amorphous Ga-Zn-O with Ga:Zn = 1:5, Zn atom (bonded to 4 O; 2.85 Å from the defect) at an O vacancy holding one H (charge +1; as H on metal; the missing O was bonded to 1 Ga and 3 Zn; nearest metals Zn at 1.9 Å, Ga at 2.0 Å, Zn at 2.0 Å, Zn at 2.4 Å and Zn at 3.1 Å) by r2SCAN (remark: not checked against measurements; a learned potential made the glass; without the cell's charged background, about 0.2 eV higher per unit of positive charge; with the core hole its sign may differ) → initial-state Zn 1s binding-energy shift (relative to its element's mean in the defect-free film) 0.07 eV, initial-state Zn 1s binding-energy shift (relative to the same atom without the defect) 0.19 eV
amorphous In-Zn-O with In:Zn = 1:2, Zn atom (bonded to 5 O; 2.42 Å from the defect) at an O vacancy holding two H (charge +2; as one H on metal and a hydroxyl; the missing O was bonded to 2 In and 1 Zn; nearest metals Zn at 1.9 Å, In at 2.0 Å, In at 2.0 Å, In at 3.2 Å and Zn at 3.9 Å) by r2SCAN (remark: not checked against measurements; a learned potential made the glass; without the cell's charged background, about 0.2 eV higher per unit of positive charge; with the core hole its sign may differ) → initial-state Zn 1s binding-energy shift (relative to its element's mean in the defect-free film) -0.30 eV, initial-state Zn 1s binding-energy shift (relative to the same atom without the defect) -0.19 eV
amorphous indium gallium zinc oxide with an atomic ratio of In:Ga:Zn = 2:3:1, Zn atom (bonded to 4 O; 3.92 Å from the defect) at an O vacancy (charge 0; the missing O was bonded to 2 In, 1 Ga and 1 Zn; nearest metals Zn at 1.4 Å, In at 1.8 Å, In at 2.3 Å, Ga at 2.7 Å and Ga at 3.8 Å) by r2SCAN (remark: not checked against measurements; a learned potential made the glass; with the core hole its sign may differ) → initial-state Zn 1s binding-energy shift (relative to its element's mean in the defect-free film) -0.02 eV, initial-state Zn 1s binding-energy shift (relative to the same atom without the defect) -0.28 eV
amorphous indium gallium zinc oxide with an atomic ratio of In:Ga:Zn = 2:1:3, Zn atom (bonded to 4 O; 3.67 Å from the defect) at an O vacancy (charge 0; the missing O was bonded to 1 In, 1 Ga and 2 Zn; nearest metals Zn at 1.6 Å, Zn at 1.6 Å, In at 2.0 Å, Ga at 2.3 Å and Zn at 3.3 Å) by r2SCAN (remark: not checked against measurements; a learned potential made the glass; with the core hole its sign may differ) → initial-state Zn 1s binding-energy shift (relative to its element's mean in the defect-free film) -0.40 eV, initial-state Zn 1s binding-energy shift (relative to the same atom without the defect) -0.14 eV
amorphous Ga-Zn-O with Ga:Zn = 1:1, Zn atom (bonded to 4 O; to 5 O without the defect; 1.90 Å from the defect) at an O vacancy (charge 0; the missing O was bonded to 1 Ga and 2 Zn; nearest metals Zn at 1.4 Å, Ga at 1.7 Å, Zn at 1.9 Å, Ga at 3.1 Å and Ga at 3.4 Å) by r2SCAN (remark: not checked against measurements; a learned potential made the glass; with the core hole its sign may differ) → initial-state Zn 1s binding-energy shift (relative to its element's mean in the defect-free film) 0.98 eV, initial-state Zn 1s binding-energy shift (relative to the same atom without the defect) 0.82 eV
amorphous In-Zn-O with In:Zn = 1:5, Zn atom (bonded to 4 O; to 5 O without the defect; 2.46 Å from the defect) at an O vacancy (charge +2; the missing O was bonded to 4 Zn; nearest metals Zn at 2.0 Å, Zn at 2.1 Å, Zn at 2.3 Å, Zn at 2.5 Å and Zn at 3.3 Å) by r2SCAN (remark: not checked against measurements; a learned potential made the glass; includes a lasting rearrangement of the glass; without the cell's charged background, about 0.2 eV higher per unit of positive charge; with the core hole its sign may differ) → initial-state Zn 1s binding-energy shift (relative to its element's mean in the defect-free film) 0.42 eV, initial-state Zn 1s binding-energy shift (relative to the same atom without the defect) 0.52 eV
amorphous In-Zn-O with In:Zn = 2:1, Zn atom (bonded to 4 O; 3.76 Å from the defect) at an O vacancy with one H 2.5 Å away (charge -1; as H on metal; the missing O was bonded to 4 In; the metals nearest to the vacant site are In at 1.6 Å, In at 1.9 Å, In at 2.4 Å, In at 2.6 Å and Zn at 3.6 Å) by r2SCAN (remark: not checked against measurements; a learned potential made the glass; it may ionize in a larger cell; metals trap two of the electrons, and in HSE06 such forms are almost never as stable as charge +1; without the cell's charged background, about 0.2 eV higher per unit of positive charge; with the core hole its sign may differ) → initial-state Zn 1s binding-energy shift (relative to its element's mean in the defect-free film) 0.05 eV, initial-state Zn 1s binding-energy shift (relative to the same atom without the defect) 0.03 eV
amorphous indium gallium zinc oxide with an atomic ratio of In:Ga:Zn = 1:1:4, Zn atom (neighbours O at 1.92, 1.94, 2.01 and 2.05 Å; nearest metal Zn at 2.90 Å), defect-free, quenched sample 5 by r2SCAN (remark: not checked against measurements; a learned potential made the glass) → initial-state Zn 1s binding-energy shift (relative to its element's mean in the defect-free film) -0.13 eV
amorphous indium gallium zinc oxide with an atomic ratio of In:Ga:Zn = 4:2:3, Zn atom (bonded to 4 O; 3.39 Å from the defect) at an O vacancy with one H 2.7 Å away (charge -1; as H on metal; the missing O was bonded to 1 In, 1 Ga and 1 Zn; the metals nearest to the vacant site are Zn at 1.8 Å, In at 1.8 Å, In at 2.8 Å, In at 2.9 Å and Ga at 3.1 Å) by r2SCAN (remark: not checked against measurements; a learned potential made the glass; metals trap two of the electrons, and in HSE06 such forms are almost never as stable as charge +1; without the cell's charged background, about 0.2 eV higher per unit of positive charge; with the core hole its sign may differ) → initial-state Zn 1s binding-energy shift (relative to its element's mean in the defect-free film) -0.18 eV, initial-state Zn 1s binding-energy shift (relative to the same atom without the defect) -0.13 eV
amorphous indium gallium zinc oxide with an atomic ratio of In:Ga:Zn = 3:2:1, Zn atom (bonded to 4 O; to 5 O without the defect; 2.53 Å from the defect) at an O vacancy (charge +2; the missing O was bonded to 2 In, 1 Ga and 1 Zn; nearest metals In at 2.5 Å, Zn at 2.5 Å, In at 2.6 Å, Ga at 3.1 Å and Ga at 3.1 Å) by r2SCAN (remark: not checked against measurements; a learned potential made the glass; without the cell's charged background, about 0.2 eV higher per unit of positive charge; with the core hole its sign may differ) → initial-state Zn 1s binding-energy shift (relative to its element's mean in the defect-free film) -0.14 eV, initial-state Zn 1s binding-energy shift (relative to the same atom without the defect) -0.30 eV
amorphous In-Zn-O with In:Zn = 1:3, Zn atom (bonded to 4 O; 2.75 Å from the defect) at interstitial H (charge -1; as a hydroxyl; nearest metals Zn at 2.3 Å, Zn at 2.4 Å, Zn at 2.4 Å, In at 2.7 Å and Zn at 2.8 Å) by r2SCAN (remark: not checked against measurements; a learned potential made the glass; it may ionize in a larger cell; metals trap two of the electrons, and in HSE06 such forms are almost never as stable as charge +1; includes a lasting rearrangement of the glass; without the cell's charged background, about 0.2 eV higher per unit of positive charge; with the core hole its sign may differ) → initial-state Zn 1s binding-energy shift (relative to its element's mean in the defect-free film) -0.60 eV, initial-state Zn 1s binding-energy shift (relative to the same atom without the defect) -0.30 eV
amorphous In-Ga-Zn oxide (In:Ga:Zn = 1:3:2), Zn atom (bonded to 4 O; 3.19 Å from the defect) at an O vacancy holding one H (charge +1; as H on metal; the missing O was bonded to 2 In and 1 Ga; nearest metals In at 1.9 Å, In at 2.1 Å, Ga at 2.8 Å, Zn at 3.3 Å and Ga at 3.4 Å) by r2SCAN (remark: not checked against measurements; a learned potential made the glass; without the cell's charged background, about 0.2 eV higher per unit of positive charge; with the core hole its sign may differ) → initial-state Zn 1s binding-energy shift (relative to its element's mean in the defect-free film) -0.01 eV, initial-state Zn 1s binding-energy shift (relative to the same atom without the defect) 0.02 eV
amorphous indium gallium zinc oxide with an atomic ratio of In:Ga:Zn = 5:1:6, Zn atom (bonded to 5 O; 3.85 Å from the defect) at interstitial H (charge +1; as a hydroxyl; nearest metals Zn at 2.4 Å, Zn at 2.4 Å, In at 2.6 Å, Ga at 2.7 Å and In at 2.9 Å) by r2SCAN (remark: not checked against measurements; a learned potential made the glass; without the cell's charged background, about 0.2 eV higher per unit of positive charge; with the core hole its sign may differ) → initial-state Zn 1s binding-energy shift (relative to its element's mean in the defect-free film) -0.22 eV, initial-state Zn 1s binding-energy shift (relative to the same atom without the defect) -0.25 eV
a-InGaZnO4 cooled at a rate of 3 × 10¹² K/s, Zn atom (bonded to 5 O; 3.53 Å from the defect) at an O vacancy (charge +2; the missing O was bonded to 2 In and 1 Ga; nearest metals In at 2.0 Å, Ga at 2.1 Å, Ga at 2.5 Å, In at 2.7 Å and Ga at 3.3 Å) by r2SCAN (remark: not checked against measurements; a learned potential made the glass; without the cell's charged background, about 0.2 eV higher per unit of positive charge; with the core hole its sign may differ) → initial-state Zn 1s binding-energy shift (relative to its element's mean in the defect-free film) -0.11 eV, initial-state Zn 1s binding-energy shift (relative to the same atom without the defect) -0.02 eV
amorphous Ga-Zn-O with Ga:Zn = 5:1, Zn atom (bonded to 4 O; 3.54 Å from the defect) at an O vacancy with one H 2.1 Å away (charge -1; as H on metal; the missing O was bonded to 3 Ga; the metals nearest to the vacant site are Ga at 1.5 Å, Ga at 1.7 Å, Ga at 2.5 Å, Ga at 3.5 Å and Zn at 3.5 Å) by r2SCAN (remark: not checked against measurements; a learned potential made the glass; metals trap two of the electrons; without the cell's charged background, about 0.2 eV higher per unit of positive charge; with the core hole its sign may differ) → initial-state Zn 1s binding-energy shift (relative to its element's mean in the defect-free film) 0.14 eV, initial-state Zn 1s binding-energy shift (relative to the same atom without the defect) -0.25 eV
amorphous indium gallium zinc oxide with an atomic ratio of In:Ga:Zn = 5:1:3, Zn atom (bonded to 5 O; 2.83 Å from the defect) at interstitial H (charge -1; as a hydroxyl; nearest metals In at 2.5 Å, In at 2.5 Å, Zn at 2.5 Å, In at 2.6 Å and In at 2.7 Å) by r2SCAN (remark: not checked against measurements; a learned potential made the glass; it may ionize in a larger cell; metals trap two of the electrons, and in HSE06 such forms are almost never as stable as charge +1; includes a lasting rearrangement of the glass; without the cell's charged background, about 0.2 eV higher per unit of positive charge; with the core hole its sign may differ) → initial-state Zn 1s binding-energy shift (relative to its element's mean in the defect-free film) -0.27 eV, initial-state Zn 1s binding-energy shift (relative to the same atom without the defect) -0.28 eV
amorphous indium gallium zinc oxide with an atomic ratio of In:Ga:Zn = 1:3:6, Zn atom (bonded to 4 O; 2.61 Å from the defect) at interstitial H (charge +1; as a hydroxyl; nearest metals Zn at 2.4 Å, Zn at 2.4 Å, Zn at 2.5 Å, Ga at 2.6 Å and Zn at 2.6 Å) by r2SCAN (remark: not checked against measurements; a learned potential made the glass; without the cell's charged background, about 0.2 eV higher per unit of positive charge; with the core hole its sign may differ) → initial-state Zn 1s binding-energy shift (relative to its element's mean in the defect-free film) -0.08 eV, initial-state Zn 1s binding-energy shift (relative to the same atom without the defect) -0.18 eV
amorphous indium gallium zinc oxide with an atomic ratio of In:Ga:Zn = 10:1:1, Zn atom (bonded to 4 O; 2.74 Å from the defect) at an O vacancy holding one H (charge -1; as H on metal; the missing O was bonded to 4 In; nearest metals In at 1.7 Å, In at 1.9 Å, In at 2.6 Å, In at 2.6 Å and In at 4.0 Å) by r2SCAN (remark: not checked against measurements; a learned potential made the glass; it may ionize in a larger cell; metals trap two of the electrons, and in HSE06 such forms are almost never as stable as charge +1; without the cell's charged background, about 0.2 eV higher per unit of positive charge; with the core hole its sign may differ) → initial-state Zn 1s binding-energy shift (relative to its element's mean in the defect-free film) 0.32 eV, initial-state Zn 1s binding-energy shift (relative to the same atom without the defect) -0.08 eV
amorphous In-Zn-O with In:Zn = 1:1, Zn atom (bonded to 5 O; to 4 O without the defect; 3.88 Å from the defect) at interstitial H (charge +1; as a hydroxyl; nearest metals In at 2.6 Å, In at 2.7 Å, In at 2.8 Å, Zn at 3.0 Å and In at 3.1 Å) by r2SCAN (remark: not checked against measurements; a learned potential made the glass; without the cell's charged background, about 0.2 eV higher per unit of positive charge; with the core hole its sign may differ) → initial-state Zn 1s binding-energy shift (relative to its element's mean in the defect-free film) 0.29 eV, initial-state Zn 1s binding-energy shift (relative to the same atom without the defect) -0.11 eV
amorphous indium gallium zinc oxide with an atomic ratio of In:Ga:Zn = 2:1:2, Zn atom (bonded to 4 O; 3.27 Å from the defect) at an O vacancy holding two H (charge 0; as two H on metals; the missing O was bonded to 1 In, 1 Ga and 1 Zn; nearest metals Ga at 1.7 Å, Zn at 2.1 Å, In at 2.2 Å, Zn at 3.4 Å and Ga at 3.5 Å) by r2SCAN (remark: not checked against measurements; a learned potential made the glass; with the core hole its sign may differ) → initial-state Zn 1s binding-energy shift (relative to its element's mean in the defect-free film) 0.30 eV, initial-state Zn 1s binding-energy shift (relative to the same atom without the defect) 0.09 eV
amorphous Ga-Zn-O with Ga:Zn = 2:1, Zn atom (bonded to 4 O; 3.01 Å from the defect) at an O vacancy holding one H (charge -1; as H on metal; the missing O was bonded to 3 Ga; nearest metals Ga at 1.5 Å, Ga at 1.7 Å, Ga at 2.1 Å, Zn at 3.6 Å and Ga at 3.6 Å) by r2SCAN (remark: not checked against measurements; a learned potential made the glass; metals trap two of the electrons; without the cell's charged background, about 0.2 eV higher per unit of positive charge; with the core hole its sign may differ) → initial-state Zn 1s binding-energy shift (relative to its element's mean in the defect-free film) -0.25 eV, initial-state Zn 1s binding-energy shift (relative to the same atom without the defect) -0.01 eV
amorphous Ga-Zn-O with Ga:Zn = 1:2, Zn atom (neighbours O at 1.91, 1.97 and 2.03 Å; H at 1.66 Å; nearest metal Zn at 2.83 Å; 1.66 Å from the defect) at an O vacancy holding one H (charge +1; as H on metal; the missing O was bonded to 4 Zn; nearest metals Zn at 1.7 Å, Zn at 1.9 Å, Zn at 2.1 Å, Zn at 2.4 Å and Zn at 3.4 Å) by r2SCAN (remark: not checked against measurements; a learned potential made the glass; without the cell's charged background, about 0.2 eV higher per unit of positive charge; with the core hole its sign may differ) → initial-state Zn 1s binding-energy shift (relative to its element's mean in the defect-free film) 0.85 eV, initial-state Zn 1s binding-energy shift (relative to the same atom without the defect) 0.79 eV
amorphous indium gallium zinc oxide with an atomic ratio of In:Ga:Zn = 1:2:1, Zn atom (bonded to 4 O; 3.10 Å from the defect) at an O vacancy holding two H (charge +2; as one H on metal and a hydroxyl; the missing O was bonded to 2 In, 1 Ga and 1 Zn; nearest metals Zn at 2.0 Å, In at 2.2 Å, In at 2.3 Å, Ga at 2.5 Å and In at 3.4 Å) by r2SCAN (remark: not checked against measurements; a learned potential made the glass; without the cell's charged background, about 0.2 eV higher per unit of positive charge; with the core hole its sign may differ) → initial-state Zn 1s binding-energy shift (relative to its element's mean in the defect-free film) -0.09 eV, initial-state Zn 1s binding-energy shift (relative to the same atom without the defect) 0.14 eV
amorphous In-Zn-O with In:Zn = 5:1, Zn atom (neighbours O at 1.93, 2.02 and 2.08 Å; H at 1.73 Å; nearest metal In at 3.09 Å; 1.73 Å from the defect) at an O vacancy holding one H (charge +1; as H on metal; the missing O was bonded to 2 In and 2 Zn; nearest metals Zn at 1.9 Å, In at 2.2 Å, In at 2.3 Å, Zn at 2.7 Å and In at 3.8 Å) by r2SCAN (remark: not checked against measurements; a learned potential made the glass; without the cell's charged background, about 0.2 eV higher per unit of positive charge; with the core hole its sign may differ) → initial-state Zn 1s binding-energy shift (relative to its element's mean in the defect-free film) 0.63 eV, initial-state Zn 1s binding-energy shift (relative to the same atom without the defect) 0.63 eV
amorphous indium gallium zinc oxide with an atomic ratio of In:Ga:Zn = 2:1:1, Zn atom (bonded to 5 O; to 4 O without the defect; 2.50 Å from the defect) at two interstitial H from a split H2 (charge 0; as one H on metal and a hydroxyl; the metals nearest to either H are In at 1.7 Å, Zn at 2.5 Å, Ga at 2.6 Å, In at 2.6 Å and Ga at 3.0 Å) by r2SCAN (remark: not checked against measurements; a learned potential made the glass; the structure isn't a minimum in HSE06; with the core hole its sign may differ) → initial-state Zn 1s binding-energy shift (relative to its element's mean in the defect-free film) 0.07 eV, initial-state Zn 1s binding-energy shift (relative to the same atom without the defect) 0.02 eV